Calculated properties

crystal & space group & system & method & remark & result \\
\hline
MgO & Fm-3m, #225 & magnesium-site nickel (NiMg), neutral, 2 unpaired electrons, 1e20 defects/cm³ & HSE06 (partly with r²SCAN force constants) + T-matrix and Boltzmann transport & the same calculation in r2SCAN missed its lab check; leaves out scattering by the defect's spin or reorientation & mean phonon-defect scattering rate from the mass change alone (2 THz) 0.22 ns⁻¹; mean phonon-defect scattering rate from the mass change alone (3 THz) 1.5 ns⁻¹; mean phonon-defect scattering rate from the mass change alone (4 THz) 8.1 ns⁻¹; mean phonon-defect scattering rate from the mass change alone (6 THz) 150 ns⁻¹; mean phonon-defect scattering rate from the mass change alone (8 THz) 40 ns⁻¹; mean phonon-defect scattering rate from the mass change alone (12 THz) 18 ns⁻¹ \\
Br-terminated Ge(100)-(2×1) (one Br per dimer atom) & - & etch step (*Ge)2(*GeBr)GeBr + HBr(g) → (*Ge)2GeBr2 + *GeHBr (HBr breaking the Ge-Ge dimer bond), 1.28 nm² cell & r²SCAN+rVV10 & this method missed its lab check on barriers & activation barrier (from the adsorbed state) 1.80 eV; transition-state energy (relative to the separated reactants) 1.61 eV; reverse barrier 1.19 eV; overall barrier (largest rise from any state to a later one) 1.80 eV \\
YSi & Cmcm, #63 & complex of one Y atom on an Si site and one Si vacancy & r²SCAN & not checked against measurements; a lower path may exist; uses lower magnetic states in which it wasn't relaxed & migration volume (along b) 20.7 Å³; Vineyard attempt frequency (along b) 38 THz; magnitude of the saddle's imaginary frequency (along b) 5.2 THz \\
O vacancy–F complex near the amorphous Al2O3/bixbyite In2O3(001) interface & - & 7.3 Å into the bixbyite In2O3 from interface 1 & HSE06 & one site in one model; not checked against measurements & passivation reaction energy (negative if exothermic) exchanging atoms with F2 molecules (Fermi level at mid-gap of bixbyite In2O3) -3.61 eV; passivation reaction energy (negative if exothermic) from HF, releasing 1/2 H2 (Fermi level at mid-gap of bixbyite In2O3) -0.71 eV \\
clean NiAl(110) slab & - & C atom (in CO; bonded to O, and to Ni of the surface) of reacted Cr(CO)6 (split into C5CrO5 (on Al and Ni) and CO (on Ni)), coverage 1.08 per nm² & r²SCAN+rVV10 & other products may be lower & bond length C-O 1.15 Å; bond length C-Ni (to the surface) 1.75 Å; height above the adsorbate-free surface's top heavy atom 1.7 Å \\
clean Ir(111) surface & - & C atom (in C2H5; bonded to 3 H and C; one of 2 alike) of the adsorbed product of the step ZnEt* → Zn* + Et* (earlier: ZnEt2 dissociates at its bond to Et), coverage 0.98 per nm² & r²SCAN+rVV10 & the product may have lower forms & bond length C-H 1.10 Å; bond length C-C 1.52 Å; height above the adsorbate-free surface's top heavy atom 3.0 Å \\
Pt(111) at a terrace loading of 3.7 F/nm² & - & etch step *PtF + *F → PtF2(g) (the Pt is an adatom, and takes F from the terrace), 1.07 nm² cell & r²SCAN+rVV10 & its electronic state is in doubt & zero-point correction to the activation barrier -0.01 eV \\
the gas-phase ion-pair formation e⁻ + TaCl5(NCMe) → TaCl4(NCMe)⁺ + Cl⁻ + e⁻ & - & NCMe: acetonitrile & B2GP-PLYP-D3(BJ)//ωB97X-D3(BJ) & not checked against measurements & thermochemical threshold energy at 0 K 6.52 eV \\
TiN (100), bare & - & bis(ethylcyclopentadienyl)ruthenium adsorbed on a full inhibitor layer of 3-hexyne (bound by hexyne → C6H9* + ½ H2; 2.8 per nm²), less one molecule per cell,, 1.78 nm² cell & transition-state theory on rev-vdW-DF2//r²SCAN+rVV10 & not checked against measurements; its electronic state is in doubt; with estimated vibrations & Arrhenius activation energy of molecular desorption (250 °C) 0.79 eV; log10 of the rate constant of molecular desorption in s⁻¹ (150 °C) 8.9; log10 of the rate constant of molecular desorption in s⁻¹ (250 °C) 10.7; log10 of the rate constant of molecular desorption in s⁻¹ (350 °C) 11.9 \\
vacancy-compensated Mg-doped Pca2₁ ZrO2, Mg on 3.12% of cation sites and vacancies on 1.56% of O sites & - & stress-free, one quasi-random Zr31MgO63 cell & r²SCAN+rVV10 & not checked against measurements & Hill bulk modulus 205 GPa; Hill shear modulus 102 GPa \\
symmetric (101)[010] tilt GB in CuAl2 (θ phase) decorated with C interstitials & - & 1.08 solute atoms per nm² & RPBE & not checked against measurements; a lower structure of the clean boundary exists & segregation energy from the same sort of site in bulk CuAl2 (negative if bound) (most stable site) -0.62 eV \\
amorphous phase of In-Ga-Zn-O with 1:3:6 cation stoichiometry & - & O atom (neighbours Ga at 1.86 Å (which has 4 O), Zn at 1.95 Å (4 O), In at 2.15 Å (5 O)), defect-free, quenched sample 1, 1 eV broadening, energy scale calibrated to ZnO's measured peak & LAK with a full core hole on r²SCAN geometries & not checked against measurements; a learned potential made the glass & peak cross-section of the O K-edge absorption (1st of 4 peaks) 0.85 Mb; peak cross-section of the O K-edge absorption (2nd of 4 peaks) 0.72 Mb; peak cross-section of the O K-edge absorption (3rd of 4 peaks) 0.84 Mb; peak cross-section of the O K-edge absorption (4th of 4 peaks) 0.51 Mb \\
pristine (010) facet of Pnma NiSi (smallest lattice constant b) & - & O atom (bonded to C, and to Si of the surface) of intact adsorbed EtCOOH, coverage 0.89 per nm² & r²SCAN ΔSCF on r²SCAN+rVV10 geometries & its lab check passed, but had no case like this; the thin slab distorts; the surface is metastable, as it has a lower form; at best metastable, as a reacted form is lower; a bond of the surface opens & core-level O 1s binding energy (from the Fermi level, calibrated to one measured line) 531.35 eV \\
an adlayer of atomic Zn on Cu(111) & - & 0.9 nm² cell & rev-vdW-DF2 & not checked against measurements & mean adsorption energy per adsorbate (negative if bound) (1.1 per nm²) -1.10 eV; mean adsorption energy per adsorbate (negative if bound) (17.7 per nm²) -1.44 eV \\
V_N in a stack of (001) m-HfO2 between (111) TiN electrodes & - & 3.5 Å inside the electrode from interface 1, at a site bonded to 6 Ti, 6.3×10¹³ per cm² & PBEsol & one site in one model; the oxide holds a little charge at the Fermi level; only its sign was checked against measurements & shift of the electron barrier (positive if the effective work function rises) 0.01 eV \\
4H-SiC & P63mc & Al on C's site, 4H polytype, hexagonal (h) C site, charge +1, 2 unpaired electrons & PBEsol & its small supercell probably lowers the symmetry; from a small supercell, whose images affect the defect strongly & distance from Al to Si (the nearest Si) 2.21 Å; distance from Al to Si (the 2nd to 3rd nearest Si) 2.25 Å; distance from Al to Si (the 4th nearest Si) 2.26 Å \\